Computed values

1. germanium-IV: r²SCAN density of states within about 0.4 eV of the Fermi level 0.197 states/eV per atom